First-principles data

the gas-phase dissociative electron attachment e⁻ + TaCl4(O2CH) → TaCl3(O2CH) + Cl⁻
functional: r2SCAN-D4//ωB97X-D3(BJ)
remark: not checked against measurements
thermochemical threshold energy at 0 K: 0.44 eV

amorphous Ga-Zn mixed oxide with a molar Ga-to-Zn ratio of 1:2, Zn atom (neighbours O at 1.91, 1.91 and 2.03 Å; H at 1.71 Å; nearest metal Zn at 2.61 Å; 1.71 Å from the defect) at an O vacancy holding two H (charge 0; as two H on metals; the missing O was bonded to 1 Ga and 3 Zn; nearest metals Zn at 1.6 Å, Ga at 1.9 Å, Zn at 1.9 Å, Zn at 3.0 Å and Zn at 3.2 Å)
functional: HSE06 ΔSCF on r2SCAN geometries
remark: not checked against measurements; a learned potential made the glass
core-level Zn 2p binding-energy shift (relative to its element's mean in the defect-free film): -0.45 eV

a Si dangling bond (backed by three O) near the interface of SiO2 on Si(001) (model 2), 2.6 Å into the amorphous SiO2 from interface 1, total charge 0, reaction: Si• + HF → Si-F + H
functional: HSE06
remark: one path at one site in one model; the released atom ends up bonded, not free; may include a change elsewhere in the stack; not checked against measurements
energy of the transition state relative to the neutral dangling bond alone and HF in the gas: 0.73 eV
reaction energy from separated reactants to separated products: -1.02 eV

baddeleyite-type HfO₂, hydrogen–silicon complex (Hᵢ–Si_Hf), charge +1, atom: Si with 4 O at 1.63 to 1.69 Å, part of the defect
functional: PBEsol ΔSCF on r2SCAN geometries
remark: such values missed their lab check; the frozen core may make Si's shifts 10 to 20% too large
core-level Si 2p binding-energy shift (relative to Si on Hf's site at charge 0): 0.01 eV

gas-phase reaction InCl₃ + HI → InCl₂I + HCl
functional: PW6B95-D3(BJ)//ωB97X-D3(BJ)
reaction enthalpy at 298 K: -32.5 kJ/mol

Ni3Ga [Pm-3m], antiphase boundary on (001), with a shift of 1/2[110]
functional: PBEsol on r2SCAN geometries
remark: the same calculation in r2SCAN missed its lab check
fault energy: -29.4 mJ/m²

HfI₄ adsorbate on a clean RuAl(110) substrate, coverage 1.00 per nm², intact
functional: vdW-DF2
remark: the same calculation in r2SCAN+rVV10 missed its lab check; partly dissociated, with a bond stretched by over 18%
adsorption energy (negative if bound): -2.58 eV

amorphous In-Zn mixed oxide with a molar In-to-Zn ratio of 5:1, O atom (bonded to 3 In; 3.58 Å from the defect) at an O vacancy (charge +2; the missing O was bonded to 4 In; nearest metals In at 2.1 Å, In at 2.2 Å, In at 2.4 Å, In at 2.8 Å and In at 3.6 Å)
functional: r²SCAN
remark: not checked against measurements; a learned potential made the glass; without the cell's charged background, about 0.2 eV higher per unit of positive charge; with the core hole its sign may differ
initial-state O 1s binding-energy shift (relative to its element's mean in the defect-free film): -0.29 eV
initial-state O 1s binding-energy shift (relative to the same atom without the defect): -0.17 eV

the gas-phase dissociative electron attachment e⁻ + As(SH) → As + SH⁻
functional: r2SCAN-D4//ωB97X-D3(BJ)
remark: not checked against measurements
thermochemical threshold energy at 0 K: 0.41 eV

molecular H₂ interstitial defect in low-density a-InGaZnO₄ (5.53 g/cc), mean over sites beside voids
functional: DD-PBE0 + transition-state theory with r2SCAN prefactors
remark: a learned potential made the glass; not checked against measurements
log10 of the lowest-barrier hop's rate per second (charge 0, H2 moves to another place, at 100 °C): 3.5
log10 of the lowest-barrier hop's rate per second (charge 0, H2 moves to another place, at 250 °C): 5.9
log10 of the lowest-barrier hop's rate per second (charge 0, H2 moves to another place, at 400 °C): 7.2

polar orthorhombic (Pca21) HfO2 with Ce on 12.5% of the cation sites, (001) film at 0% biaxial strain, one quasi-random Hf28Ce4O64 cell
functional: r2SCAN+rVV10
remark: not checked against measurements
mean static permittivity (at fixed strain): 23.5
static permittivity normal to the film (at fixed strain): 24.9
mean optical permittivity: 5.03
static permittivity along the long axis a (at fixed strain): 20.8
static permittivity along b (at fixed strain): 24.9
static permittivity along the polar axis c (at fixed strain): 24.9

Mo(110)-(2×1) with 0.5 ML of O in threefold hollow sites, surface Mo atom (bonded to O and 10 Mo, and to C of the adsorbate; 0.9 Å below the adsorbate-free surface's top heavy atom) beside intact adsorbed AlMe3, coverage 0.89 per nm²
functional: r2SCAN+rVV10
remark: at best metastable, as a reacted form is lower
bond length Mo-O: 2.14 Å
shortest bond length Mo-Mo: 2.61 Å
longest bond length Mo-Mo: 3.30 Å
bond length Mo-C (to the adsorbate): 2.33 Å